{"compound": "Si₅CGe₄", "space_group": "I4̄m2", "system": "at 6 GPa", "method": "HSE06", "density of electronic states g(E) within roughly 0.2 eV on either side of the Fermi level [states/eV per atom]": 0.016}
{"compound": "Sc2GaAlN4", "space_group": "P2/m", "method": "PBEsol", "lowest ω_opt(Γ) (< 0 if imaginary) [cm-1]": 147.0}
{"compound": "CaPdAg4", "space_group": "F-43m", "system": "+0.5% biaxial strain in the (111) plane", "method": "PBEsol", "density of electronic states g(E) within roughly 0.2 eV on either side of the Fermi level [states/eV per atom]": 0.262, "strain energy [meV per atom]": 0.447, "avg. in-plane stress (+ = tension) [GPa]": 0.769}
{"compound": "MgCaNi₂P₂", "space_group": "P3̄m1", "method": "PBEsol", "intrinsic resistivity at 300 K [μΩ-cm]": 22}
{"compound": "K₂BeO₂", "space_group": "I4/mmm", "method": "r2SCAN", "effective mass of electrons [m₀]": 0.51}
{"compound": "LuAlSn", "space_group": "P6̄m2", "method": "LDA", "density of electronic states g(E) within roughly 0.2 eV on either side of the Fermi level [states/eV per atom]": 0.563}
{"compound": "Ba2ZnAu", "space_group": "P3m1", "method": "PBEsol", "intrinsic resistivity at 300 K [μΩ-cm]": 112}
{"compound": "tetragonal zircon bismuth vanadate", "system": "+0.8% biaxial strain in the (001) plane", "method": "LDA", "strain energy [meV per atom]": 1.092, "avg. in-plane stress (+ = tension) [GPa]": 1.528}